DFT results

| crystal | space group | theory | calculated band gap [eV] |
|---|---|---|---|
| Ru3W | Pmmn | HSE06 | 0.00 |
| CrNi2O24P6Ti3 | R3 | HSE06 | 1.45 |